Formula, Symmetry, Functional, Volume-normalised absorption cross-section of a small spherical particle in water over 400–700 nm [μm²/μm³], Volume-normalised absorption cross-section of a small spherical particle in water over 700–1350 nm [μm²/μm³]
YTiFe4, F-43m, r2SCAN meta-GGA, 14, 3.5
MgCu4Zn8, I4/m, r2SCAN meta-GGA, 10, 4.3
TaNi6Al, P6_3/mmc, r2SCAN meta-GGA, 9.8, 2.8
ScAuP2, P4/nmm, r2SCAN meta-GGA, 15, 5.2
Ir2AlB2, I4/mmm, r2SCAN meta-GGA, 13, 8.3
Sr2Rh5InB2, P4/mbm, r2SCAN meta-GGA, 18, 8.0
TiPt3Ga, C2/c, r2SCAN meta-GGA, 11, 4.0
Pt2AuB, R3m, r2SCAN meta-GGA, 19, 4.9
Hf2W2C3, C2/m, r2SCAN meta-GGA, 12, 6.2
Sr2Mg4Sn3Ge, P-4m2, r2SCAN meta-GGA, 9.6, 9.7
PdPt6Zn, P4/mmm, r2SCAN meta-GGA, 14, 2.5
Ca2RhGa12, P4/mmm, r2SCAN meta-GGA, 12, 4.8
BaRhO3, P63/mmc, r2SCAN meta-GGA, 3.2, 8.7
PdAgZn14, P4/mmm, r2SCAN meta-GGA, 10, 1.9
Sc3AlC3, Pmma, r2SCAN meta-GGA, 19, 8.3
Y6PdSe2S3, C2/m, r2SCAN meta-GGA, 36, 8.0
AcMg2In2, I4/mmm, r2SCAN meta-GGA, 15, 5.1
La2ZrNi9, R-3m, r2SCAN meta-GGA, 14, 3.8
La3PSe2, C2/c, r²SCAN+rVV10, 11, 29
BaCuZn, P63/mmc, r2SCAN meta-GGA, 34, 5.6
Lu2RhIr, Fm-3m, r2SCAN meta-GGA, 28, 4.2
BaCuAl2, R3m, r2SCAN meta-GGA, 18, 8.0
Ti2Fe2Ir2InGa, P-4m2, r2SCAN meta-GGA, 10, 5.0
CaGeSi, R-3m, r2SCAN meta-GGA, 8.1, 1.9
CaAgAu4In2, R-3m, r2SCAN meta-GGA, 20, 2.5
Cu12GaGe3, P4/mmm, r2SCAN meta-GGA, 27, 1.7
Fe3Al, P4/mmm, r2SCAN meta-GGA, 16, 6.1
La2Rh3AgSb4, P-4m2, r2SCAN meta-GGA, 17, 8.6
Y3Rh7P4, C2/m, r2SCAN meta-GGA, 15, 4.8
Nb2MoS6, C2/m, r²SCAN+rVV10, 14, 4.7
VMoRu2, P4/mmm, r2SCAN meta-GGA, 7.0, 2.2
NbCoNiB2, I-4m2, r2SCAN meta-GGA, 16, 4.4